Within r2SCAN meta-GGA, S trapped at a vacancy of Ti in TiSi2 in Cmcm (S next to 8 Si) is found to have a QTAIM atomic charge q(S) of -1.60 e and a QTAIM atomic basin volume of S of 18.5 Å³.
An S atom (bonded to C and S, and to Cu of the surface; one of 2 alike) of intact adsorbed Me2S2 on bare (111)-oriented copper surface (surface coverage 1.14 nm⁻²) was studied in r2SCAN on r2SCAN+rVV10 geometries (remark: at best metastable, as a reacted form is lower), where its S Bader charge (ground state) equals -0.02 e, its QTAIM charge of S in the presence of the core hole, including the hole's charge equals -0.16 e and its change in adsorbate Bader electron population from the ground state to the core-hole state (overestimates electron transfer) equals 0.94.
Re on Mo's site next to Se on S's site in 2H-MoS2 in P63/mmc (2H polytype, at the measured lattice, charge +1) was studied in r2SCAN meta-GGA, where its S Bader charge averaged over 3 atoms located 2.5 Å from the center of the defect equals -0.56 e, its Mo Bader charge averaged over 2 atoms located 2.6 Å from the center of the defect equals 1.22 e, its average Bader charge of 2 S atoms 3.4 Å from the defect center (lower-valued of 2 types at that distance) equals -0.61 e, its mean net Bader charge of 2 sulfur atoms located 3.4 Å from the center of the defect (algebraically higher of 2 site types there) equals -0.55 e, its Mo Bader charge averaged over 2 atoms located 3.4 Å from the center of the defect equals 1.27 e and its Mo Bader charge averaged over 2 atoms located 4.1 Å from the center of the defect equals 1.27 e.
The complex formed by Ag on the Zn site and a S monovacancy in cubic zinc sulfide (q = +1) was studied in r2SCAN meta-GGA, where its S Bader charge averaged over 3 atoms located 3.0 Å from the center of the defect equals -0.89 e, its Zn Bader charge averaged over 3 atoms located 3.6 Å from the center of the defect equals 0.91 e, its S Bader charge averaged over 4 atoms located 4.1 Å from the center of the defect equals -0.93 e, its Bader effective charge of an individual Zn atom at a distance of 4.6 Å from the defect center equals 0.94 e, its Zn Bader charge averaged over 2 atoms located 4.7 Å from the center of the defect equals 0.94 e and its S Bader charge averaged over 3 atoms located 5.0 Å from the center of the defect equals -0.93 e.
An S atom (in F3S; bonded to 3 F, and to O of the surface) of reacted SF4 (split into F3S (on O and Zr) and F (on Zr)) on bare m-ZrO2(-111) surface (surface coverage 0.75 nm⁻²) was studied in r2SCAN on r2SCAN+rVV10 geometries (remark: other products may be lower), where its S Bader charge (ground state) equals 2.48 e.